Calculated properties

B2GP-PLYP-D3(BJ)//ωB97X-D3(BJ) gives the gas-phase ion-pair formation e⁻ + n-Si4H10 → SiH3SiH2SiH2SiH2⁺ (rearranged) + H⁻ + e⁻ (parent molecule: tetrasilane) (remark: not checked against measurements) a 0 K thermochemical threshold energy of 9.54 eV.
B2GP-PLYP-D3(BJ)//ωB97X-D3(BJ) gives the reaction GaCl₂(NC₄H₈)(g) + e⁻ → GaCl₂⁻(g) + NC₄H₈(g) (ligand: pyrrolidino) (remark: not checked against measurements) a 0 K thermochemical threshold energy of 0.17 eV.
CCSD(T)//ωB97X-D3(BJ) predicts that the gas-phase dissociative electron attachment e⁻ + AlBrI2 → AlI2⁻ + Br (remark: not checked against measurements) has a 0 K thermochemical threshold energy of 1.46 eV.
CCSD(T)//ωB97X-D3(BJ) predicts that the gas-phase dissociative ionization e⁻ + TiFCl2 → TiFCl⁺ + Cl + 2 e⁻ (remark: not checked against measurements) has a 0 K thermochemical threshold energy of 12.75 eV.
B2GP-PLYP-D3(BJ)//ωB97X-D3(BJ) predicts that dissociative electron attachment to gas-phase PdO yielding O⁻ and Pd (remark: not checked against measurements) has a 0 K thermochemical threshold energy of 0.68 eV.
CCSD(T)//ωB97X-D3(BJ) predicts that the gas-phase dissociative electron attachment e⁻ + MgCl(NH2) → Mg(NH2) + Cl⁻ (remark: not checked against measurements) has a 0 K thermochemical threshold energy of 1.33 eV.
ωB97M-V//ωB97X-D3(BJ) predicts that the gas-phase dissociative electron attachment e⁻ + MoF5(OH) → MoF5⁻ + OH (remark: not checked against measurements) has a 0 K thermochemical threshold energy of -0.70 eV.
B2GP-PLYP-D3(BJ)//ωB97X-D3(BJ) gives the gas-phase dissociative ionization e⁻ + RhMeCl2 → RhCl2 + CH3⁺ + 2 e⁻ (remark: not checked against measurements; a ground state's spin is unsure) a 0 K thermochemical threshold energy of 11.79 eV.
B2GP-PLYP-D3(BJ)//ωB97X-D3(BJ) gives the gas-phase dissociative ionization e⁻ + MoCl2(OMe) → MoCl2 + OCH3⁺ (rearranged) + 2 e⁻ (remark: not checked against measurements) a 0 K thermochemical threshold energy of 11.14 eV.
r²SCAN-D4//ωB97X-D3(BJ) predicts that the gas-phase dissociative electron attachment e⁻ + NEt3 → CH3CHN(CH2CH3)2 + H⁻ (parent molecule: triethylamine) (remark: not checked against measurements) has a 0 K thermochemical threshold energy of 2.89 eV.
B2GP-PLYP-D3(BJ)//ωB97X-D3(BJ) gives the gas-phase dissociative electron attachment e⁻ + AlH2(nBu) → AlH(nBu)⁻ + H (remark: not checked against measurements) a 0 K thermochemical threshold energy of 2.66 eV.
ωB97M-V//ωB97X-D3(BJ) gives the gas-phase dissociative electron attachment e⁻ + Nb(NtBu)F2 → NbF2⁻ + NtBu (remark: not checked against measurements) a 0 K thermochemical threshold energy of 3.97 eV.
PBE0-D3(BJ)//ωB97X-D3(BJ) gives Br⁻ formation from gaseous IrBr₂ by electron-induced ion-pair dissociation, leaving IrBr⁺ (remark: not checked against measurements) a 0 K thermochemical threshold energy of 9.03 eV.
CCSD(T)//ωB97X-D3(BJ) predicts that the gas-phase dissociative ionization e⁻ + CClBrI → CClBr + I⁺ + 2 e⁻ (remark: not checked against measurements) has a 0 K thermochemical threshold energy of 11.84 eV.
CCSD(T)//ωB97X-D3(BJ) gives the gas-phase dissociative electron attachment e⁻ + PH2(SMe) → PH(SMe)⁻ + H (remark: not checked against measurements) a 0 K thermochemical threshold energy of 1.81 eV.
B2GP-PLYP-D3(BJ)//ωB97X-D3(BJ) gives the gas-phase dissociative ionization e⁻ + InMe2(SH) → InMe(SH) + CH3⁺ + 2 e⁻ (remark: not checked against measurements) a 0 K thermochemical threshold energy of 12.38 eV.
CCSD(T)//ωB97X-D3(BJ) gives the MoI + Cl⁻ channel of DEA to gaseous MoClI (remark: not checked against measurements) a 0 K thermochemical threshold energy of 0.30 eV.
B2GP-PLYP-D3(BJ)//ωB97X-D3(BJ) predicts that the gas-phase dissociative electron attachment e⁻ + ZnCl(acac) → ZnCl + acac⁻ (acac: acetylacetonato) (remark: not checked against measurements) has a 0 K thermochemical threshold energy of 1.45 eV.
ωB97M-V//ωB97X-D3(BJ) predicts that the gas-phase dissociative electron attachment e⁻ + SiH2(NEt2) → SiH2 + NEt2⁻ (remark: not checked against measurements) has a 0 K thermochemical threshold energy of 2.14 eV.
ωB97M-V//ωB97X-D3(BJ) predicts that the gas-phase dissociative electron attachment e⁻ + CuCl(py) → Cu(py)⁻ (as loosely held pieces) + Cl (py: pyridine) (remark: not checked against measurements) has a 0 K thermochemical threshold energy of 4.20 eV.
r²SCAN-D4//ωB97X-D3(BJ) gives the SnCl₂Br + Br⁻ channel of DEA to gaseous SnCl₂Br₂ (remark: not checked against measurements) a 0 K thermochemical threshold energy of -0.39 eV.
CCSD(T)//ωB97X-D3(BJ) predicts that the gas-phase dissociative ionization e⁻ + iBu → iPr + CH2⁺ + 2 e⁻ (parent molecule: isobutyl radical) (remark: not checked against measurements) has a 0 K thermochemical threshold energy of 14.43 eV.
PBE0-D3(BJ)//ωB97X-D3(BJ) gives the gas-phase dissociative electron attachment e⁻ + Sn(iPr)(NMe2)3 → Sn(iPr)(NMe2)2⁻ + NMe2 (remark: not checked against measurements) a 0 K thermochemical threshold energy of 0.45 eV.
ωB97M-V//ωB97X-D3(BJ) gives the gas-phase dissociative ionization e⁻ + VO(OMe) → VO + OCH3⁺ (rearranged) + 2 e⁻ (remark: not checked against measurements) a 0 K thermochemical threshold energy of 11.19 eV.
r²SCAN-D4//ωB97X-D3(BJ) predicts that the gas-phase dissociative electron attachment e⁻ + InCl2(OMe) → InCl2 + OCH3⁻ (remark: not checked against measurements) has a 0 K thermochemical threshold energy of 1.24 eV.
B2GP-PLYP-D3(BJ)//ωB97X-D3(BJ) gives the gas-phase dissociative ionization e⁻ + BMe2(O2CH) → BMe2⁺ + O2CH + 2 e⁻ (remark: not checked against measurements) a 0 K thermochemical threshold energy of 11.73 eV.
B2GP-PLYP-D3(BJ)//ωB97X-D3(BJ) gives the gas-phase dissociative ionization e⁻ + ClOF → ClO + F⁺ + 2 e⁻ (remark: not checked against measurements) a 0 K thermochemical threshold energy of 18.89 eV.
CCSD(T)//ωB97X-D3(BJ) predicts that the gas-phase dissociative ionization e⁻ + SnH2Cl2 → SnHCl2 + H⁺ + 2 e⁻ (remark: not checked against measurements) has a 0 K thermochemical threshold energy of 16.68 eV.
B2GP-PLYP-D3(BJ)//ωB97X-D3(BJ) gives the ionizing collision of an electron with a free ZnCl(OCH₂CF₃) molecule producing Zn(OCH₂CF₃) + Cl⁺ + 2e (remark: not checked against measurements) a 0 K thermochemical threshold energy of 17.26 eV.
B2GP-PLYP-D3(BJ)//ωB97X-D3(BJ) gives the gas-phase dissociative electron attachment e⁻ + Ir(OMe)2 → Ir(OMe)⁻ + OCH3 (remark: not checked against measurements; a ground state's spin is unsure; spin-contaminated) a 0 K thermochemical threshold energy of 2.46 eV.
PBE0-D3(BJ)//ωB97X-D3(BJ) predicts that the gas-phase electron-impact dissociative ionization e + W(C₆H₆)(CO)₃ → W(C₆H₆)(CO)₂⁺ + CO + 2e (remark: not checked against measurements) has a 0 K thermochemical threshold energy of 9.64 eV.
PBE0-D3(BJ)//ωB97X-D3(BJ) predicts that the gas-phase dissociative ionization e⁻ + MoCl5(NHtBu) → MoCl5⁺ + NHtBu + 2 e⁻ (remark: not checked against measurements; the neutral has a lower form) has a 0 K thermochemical threshold energy of 10.52 eV.